Crystal, Symmetry, Method, Result
BaZnZr2N4, Cmcm, r2SCAN meta-GGA, Bader partial charge averaged over Ba sites 1.39 e; Bader partial charge averaged over Zn sites 0.97 e; Bader partial charge averaged over Zr sites 2.33 e; Bader partial charge averaged over N sites -1.76 e
monoclinic Ca2 Mn1 O6 Ti1, "P2₁/c, monoclinic", r2SCAN+U, Bader partial charge averaged over Ca sites 1.60 e; Bader partial charge averaged over Mn sites 2.03 e; Bader partial charge averaged over Ti sites 2.36 e; Bader partial charge averaged over O sites -1.27 e
tetragonal Ge2 Mn1 Pd7, "I4/mmm, tetragonal", r2SCAN meta-GGA, Bader partial charge averaged over Mn sites 0.97 e; Bader partial charge averaged over Pd sites -0.29 e; Bader partial charge averaged over Ge sites 0.53 e
Ti2NbP2, P4/mbm, r2SCAN meta-GGA, Bader partial charge averaged over Ti sites 1.31 e; Bader partial charge averaged over Nb sites 0.52 e; Bader partial charge averaged over P sites -1.58 e
insizwaite (PtBi₂), -, r2SCAN+rVV10, Bader partial charge averaged over Pt sites -0.84 e; Bader partial charge averaged over Bi sites 0.42 e
triclinic Hg3 O12 S1 Te3, "P-1, triclinic", r2SCAN+rVV10, Bader partial charge averaged over Hg sites 1.18 e; Bader partial charge averaged over Te sites 2.40 e; Bader partial charge averaged over S sites 4.04 e; Bader partial charge averaged over O sites -1.23 e
triclinic Ba13 Sr2, "P-1, triclinic", r2SCAN meta-GGA, Bader partial charge averaged over Ba sites 0.08 e; Bader partial charge averaged over Sr sites -0.52 e
triclinic ScAsO₄·H₂O, "P-1, triclinic", r2SCAN meta-GGA, Bader partial charge averaged over Sc sites 2.20 e; Bader partial charge averaged over H sites 0.64 e; Bader partial charge averaged over As sites 2.89 e; Bader partial charge averaged over O sites -1.27 e
tetragonal C1 Cr1 La1, "P4/nmm, tetragonal", r2SCAN+rVV10, Bader partial charge averaged over La sites 0.99 e; Bader partial charge averaged over Cr sites 0.82 e; Bader partial charge averaged over C sites -1.81 e
triclinic C₁₅H₁₀Cl₂N₄O₂, "P-1, triclinic", r2SCAN+rVV10, Bader partial charge averaged over C sites 0.48 e; Bader partial charge averaged over H sites 0.08 e; Bader partial charge averaged over O sites -1.20 e; Bader partial charge averaged over N sites -1.28 e; Bader partial charge averaged over Cl sites -0.23 e
hexagonal B2 La3 Pt13, "P6/mmm, hexagonal", r2SCAN meta-GGA, Bader partial charge averaged over La sites 1.76 e; Bader partial charge averaged over Pt sites -0.45 e; Bader partial charge averaged over B sites 0.28 e
trigonal Au6 Co3 La14, "P3m1, trigonal", r2SCAN meta-GGA, Bader partial charge averaged over La sites 1.16 e; Bader partial charge averaged over Co sites -1.61 e; Bader partial charge averaged over Au sites -1.90 e
La2Pd3, Cmce, r2SCAN meta-GGA, Bader partial charge averaged over La sites 1.39 e; Bader partial charge averaged over Pd sites -0.92 e
monoclinic Rb2 S5 Sn2, "C2/c, monoclinic", r2SCAN+rVV10, Bader partial charge averaged over Rb sites 0.82 e; Bader partial charge averaged over Sn sites 1.61 e; Bader partial charge averaged over S sites -0.97 e
tetragonal Ga4 Mg1 Sc5, "P4/mmm, tetragonal", r2SCAN meta-GGA, Bader partial charge averaged over Sc sites 1.30 e; Bader partial charge averaged over Ga sites -1.54 e
RbNpSn2Br8, P2/m, r2SCAN+U, Bader partial charge averaged over Rb sites 0.85 e; Bader partial charge averaged over Np sites 2.00 e; Bader partial charge averaged over Sn sites 1.24 e; Bader partial charge averaged over Br sites -0.67 e
tetragonal Mn1 O6 Ta1 Zr1, "P4₂nm, tetragonal", r2SCAN+U, Bader partial charge averaged over Mn sites 1.90 e; Bader partial charge averaged over Zr sites 2.70 e; Bader partial charge averaged over Ta sites 3.03 e; Bader partial charge averaged over O sites -1.27 e
monoclinic Ge2 Se3 Sn1 Y6, "C2/m, monoclinic", r2SCAN+rVV10, Bader partial charge averaged over Y sites 1.74 e; Bader partial charge averaged over Sn sites -1.84 e; Bader partial charge averaged over Ge sites -2.07 e; Bader partial charge averaged over Se sites -1.48 e
orthorhombic Ag1 Cs3 Pb4, "Pmmn, orthorhombic", r2SCAN meta-GGA, Bader partial charge averaged over Cs sites 0.72 e; Bader partial charge averaged over Ag sites -0.37 e; Bader partial charge averaged over Pb sites -0.45 e
monoclinic Cu1 Fe2 Ni2, "C2/m, monoclinic", r2SCAN meta-GGA, Bader partial charge averaged over Fe sites 0.34 e; Bader partial charge averaged over Ni sites -0.26 e; Bader partial charge averaged over Cu sites -0.16 e
cubic Au1 Ga1 Hf1 Pd1, "F-43m, cubic", r2SCAN meta-GGA, Bader partial charge averaged over Hf sites 1.82 e; Bader partial charge averaged over Pd sites -0.91 e; Bader partial charge averaged over Au sites -1.19 e; Bader partial charge averaged over Ga sites 0.28 e
orthorhombic Cd1 Rb3 Sn4, "Pmmn, orthorhombic", r2SCAN meta-GGA, Bader partial charge averaged over Rb sites 0.75 e; Bader partial charge averaged over Cd sites -0.18 e; Bader partial charge averaged over Sn sites -0.51 e
tetragonal In1 Li4 Mg1 Pt2, "P-4m2, tetragonal", r2SCAN meta-GGA, Bader partial charge averaged over Li sites 0.85 e; Bader partial charge averaged over Mg sites 1.44 e; Bader partial charge averaged over Pt sites -2.47 e; Bader partial charge averaged over In sites 0.09 e
LaCuSnSe2S, Cmcm, r2SCAN meta-GGA, Bader partial charge averaged over La sites 1.81 e; Bader partial charge averaged over Cu sites 0.34 e; Bader partial charge averaged over Sn sites 1.05 e; Bader partial charge averaged over Se sites -1.03 e; Bader partial charge averaged over S sites -1.15 e